DFT results

KSbF6 in P42/mcm; DFT-r2SCAN; ΔE_f: -2.77 eV atom⁻¹